[LAK ΔSCF on r2SCAN geometries] amorphous In-Ga oxide (In:Ga = 1:5), Ga atom (with a share of the trapped electrons; neighbours O at 1.89, 1.92 and 1.92 Å; H at 2.13 Å; nearest metal Ga at 2.39 Å; 1.44 Å from the defect) at an O vacancy holding one H (charge -1; as H on metal; the missing O was bonded to 1 In and 2 Ga; nearest metals Ga at 1.4 Å, Ga at 1.6 Å, In at 2.4 Å, Ga at 2.9 Å and Ga at 3.4 Å) (remark: not checked against measurements; a learned potential made the glass; metals trap two of the electrons, and in HSE06 such forms are almost never as stable as charge +1; without the cell's charged background, about 0.2 eV higher per unit of positive charge): core-level Ga 2p binding-energy shift (relative to its element's mean in the defect-free film) = -0.64 eV
[HSE06 ΔSCF] amorphous HfO2 on amorphous In3GaZn2O8, Ga atom (bonded to 5 O at 1.88 to 2.05 Å; 3.1 Å from the defect's centre; 3.5 Å into the amorphous In3GaZn2O8 from the interface) at an O vacancy with added 2 H (charge +4; 2.1 Å into the amorphous In3GaZn2O8 from the interface) in a stack (remark: atoms' shifts narrowly missed their lab check; one small model of the interface; includes a wider rearrangement of the stack; the passivant doesn't stay bonded at the defect): core-level Ga 2p binding-energy shift (relative to the mean line inside the amorphous In3GaZn2O8 without the defect) = 0.96 eV
[LAK ΔSCF on r2SCAN geometries] amorphous indium gallium oxide with an atomic In:Ga ratio of 1:2, Ga atom (with a share of the trapped electrons; neighbours O at 1.87, 1.96 and 2.21 Å; nearest metal In at 2.68 Å; 1.25 Å from the defect) at an O vacancy (charge 0; the missing O was bonded to 1 In and 2 Ga; nearest metals Ga at 1.2 Å, In at 2.2 Å, Ga at 2.6 Å, Ga at 2.8 Å and Ga at 3.5 Å) (remark: not checked against measurements; a learned potential made the glass): core-level Ga 2p binding-energy shift (relative to its element's mean in the defect-free film) = -0.52 eV
[PBEsol ΔSCF on HSE06 geometries] pseudomorphic Al0.25Ga0.75N on GaN(0001), Ga atom (bonded to 1 H at 1.83 Å and 4 N at 1.97 to 2.03 Å; bonded to the added H; 6.1 Å into the GaN from the interface at the Ga face (0001) of GaN) at interstitial H (charge -1; 5.5 Å into the GaN from the interface at the Ga face (0001) of GaN) in a stack (remark: atoms' shifts narrowly missed their lab check; one small model of the interface; the alloy is an ordered stand-in): core-level Ga 2p binding-energy shift (relative to the same atom without the defect) = -0.67 eV, final-state (screening) part of the Ga 2p shift (relative to the same atom without the defect) = -0.02 eV
[r2SCAN ΔSCF] zinc-blende GaP (F-43m), Hf on Ga's site, charge +1, atom: Ga with 4 P at 2.35 to 2.39 Å, 3.9 Å from the defect (remark: such values missed their lab check, which had only other elements; one k-point can split like atoms by about 0.3 eV): core-level Ga 2p binding-energy shift (relative to the perfect crystal) = 0.34 eV, initial-state part of the Ga 2p shift (relative to the perfect crystal) = 0.35 eV, final-state (screening) part of the Ga 2p shift (relative to the perfect crystal) = -0.01 eV
[HSE06 ΔSCF on r2SCAN geometries] amorphous gallium zinc oxide with an atomic Ga:Zn ratio of 2:1, Ga atom (with a share of the trapped electrons; neighbours O at 1.92, 2.02 and 2.03 Å; nearest metal Zn at 2.49 Å; 3.87 Å from the defect) at an O vacancy holding one H (charge -1; as H on metal; the missing O was bonded to 2 Ga and 1 Zn; nearest metals Ga at 1.7 Å, Zn at 2.0 Å, Ga at 2.5 Å, Zn at 3.0 Å and Ga at 3.1 Å) (remark: not checked against measurements; a learned potential made the glass; metals trap two of the electrons; without the cell's charged background, about 0.2 eV higher per unit of positive charge): core-level Ga 2p binding-energy shift (relative to its element's mean in the defect-free film) = -0.72 eV
[PBEsol ΔSCF on HSE06 geometries] HfO2 on (0001)-oriented GaN, Ga atom (bonded to 4 N at 1.86 to 2.05 Å; 1.9 Å from the defect's centre; 1.5 Å into the GaN from the interface at the N face (000-1) of GaN) at an N dangling bond (backed by three Ga) (charge -1; 1.1 Å into the GaN from the interface at the N face (000-1) of GaN) in a stack (remark: atoms' shifts narrowly missed their lab check; one small model of the interface): core-level Ga 2p binding-energy shift (relative to the same atom without the defect) = -0.66 eV, initial-state part of the Ga 2p shift (relative to the same atom without the defect) = -0.62 eV, final-state (screening) part of the Ga 2p shift (relative to the same atom without the defect) = -0.04 eV
[HSE06 ΔSCF] a-Al2O3 on a-InGaZnO4, Ga atom (bonded to 3 O at 1.88 to 2.10 Å and 1 Zn at 2.46 Å; 1.4 Å from the defect's centre; 2.7 Å into the amorphous InGaZnO4 from the interface) at an O vacancy (charge 0; 3.9 Å into the amorphous InGaZnO4 from the interface) in a stack (remark: atoms' shifts narrowly missed their lab check; one small model of the interface; includes a wider rearrangement of the stack): core-level Ga 2p binding-energy shift (relative to the same atom without the defect) = -1.08 eV
[LAK ΔSCF on r2SCAN geometries] amorphous Ga-Zn oxide (Ga:Zn = 1:2), nearest metal to an H on metal at an O vacancy holding two H (charge +2) (remark: not checked against measurements; a learned potential made the glass; without the cell's charged background, about 0.2 eV higher per unit of positive charge): core-level Ga 2p binding-energy shift (relative to its element's mean in the defect-free film, mean over 4 sites where that is Ga) = 0.44 eV, core-level Ga 2p binding-energy shift (relative to its element's mean in the defect-free film, lowest of 4 sites where that is Ga) = -0.01 eV, core-level Ga 2p binding-energy shift (relative to its element's mean in the defect-free film, highest of 4 sites where that is Ga) = 0.97 eV
[r2SCAN ΔSCF] monoclinic Ga2O3, N(O)-Zn(Ga), charge 0, on the O site with 3 Ga at 1.84 to 1.94 Å and the Ga site with 4 O at 1.84 to 1.87 Å, atom: Ga with 3 O at 1.84 to 1.87 Å and 1 N at 1.93 Å, 1.9 Å from the defect (remark: such values missed their lab check, which had only other elements): core-level Ga 2p binding-energy shift (relative to the same site in the perfect crystal) = -0.06 eV, core-level Ga 2p binding-energy shift (relative to the mean over Ga's sites in the perfect crystal) = -0.01 eV, initial-state part of the Ga 2p shift (relative to the same site in the perfect crystal) = 0.09 eV, final-state (screening) part of the Ga 2p shift (relative to the same site in the perfect crystal) = -0.15 eV
[r2SCAN ΔSCF] amorphous InGaZnO4 cooled from the melt at 3 K/ps, metal with a share of the trapped electrons at an O vacancy (charge 0) (remark: not checked against measurements; a learned potential made the glass): core-level Ga 2p binding-energy shift (relative to its element's mean in the defect-free film, mean over 20 sites where that is Ga) = -0.38 eV, core-level Ga 2p binding-energy shift (relative to its element's mean in the defect-free film, lowest of 20 sites where that is Ga) = -0.91 eV, core-level Ga 2p binding-energy shift (relative to its element's mean in the defect-free film, highest of 20 sites where that is Ga) = 0.09 eV, scatter (1σ) of the core-level Ga 2p binding-energy shift (over 20 sites where that is Ga) = 0.27 eV
[r2SCAN ΔSCF] amorphous gallium zinc oxide with an atomic Ga:Zn ratio of 1:1, Ga atom (with a share of the trapped electrons; neighbours O at 1.85, 1.92 and 1.94 Å; nearest metal Zn at 2.43 Å; 1.47 Å from the defect) at an O vacancy with one H 2.8 Å away (charge -1; as H on metal; the missing O was bonded to 2 Ga and 1 Zn; the metals nearest to the vacant site are Ga at 1.5 Å, Zn at 1.9 Å, Ga at 2.1 Å, Zn at 3.3 Å and Ga at 3.4 Å) (remark: not checked against measurements; a learned potential made the glass; metals trap two of the electrons; without the cell's charged background, about 0.2 eV higher per unit of positive charge): core-level Ga 2p binding-energy shift (relative to its element's mean in the defect-free film) = -0.61 eV